Simulation summary

neutral Si–N bond hydrolysis in Si(NH2)3–N(CH3)SiH3 (SiCN cluster model) in water, model with 3 extra explicit waters, reacting associatively in pure water by ωB97M-V/C-PCM//B3LYP-D4 (remark: this method missed its lab check; ωB97M-V's Si-N barriers are far below those from measured etch rates) -> free energy of activation ΔG_act (25 °C, max. rise from reactants or any prior minimum) 90.4 kJ mol⁻¹
3C-silicon carbide in F-43m, Ag at the Si position (Ag_Si), 3C polytype, charge 0, spin 3/2, about Td symmetry, nucleus: C with 3 Si at 1.85 Å and 1 Ag at 2.14 Å, 2.14 Å from the atom with the most spin, mean of 4 alike by HSE06 -> smallest-magnitude principal component of the carbon-13 HFC tensor 2.09 MHz, A(¹³C) principal value (second largest in magnitude) 2.09 MHz, ¹³C hyperfine principal value Azz (largest in magnitude) 40.9 MHz, core polarisation term of the ¹³C isotropic HFCC -16.5 MHz
the reaction Co(CO)4* → Co(CO)3* + CO* on Co/Si-terminated CoSi(100) precovered with 13.7 Si per nm², 1.17 nm² cell by rev-vdW-DF2 (remark: this method missed its lab check on clean surfaces' barriers; the surface itself rearranges; the saddle has no imaginary mode on a rigid slab) -> energy barrier for the surface reaction from the adsorbed initial state 0.26 eV
(2×1)-reconstructed Si(100) surface with each dimer atom capped by a single H, band of the antisymmetric deformation of CH3 bonded to C (mixed with the C-O stretch of O bonded to C and Ir; 9 modes per cell) at the reacting site after the step Si-H* + Ir(acac)3 → Si-Ir(acac)2* + Hacac, cell area 1.2 nm² by r²SCAN+rVV10 (remark: the product may have lower forms) -> harmonic vibrational frequency (intensity-weighted average) 1457 cm^-1, harmonic frequency ω of the deuterated analog (D for H) 1046 cm^-1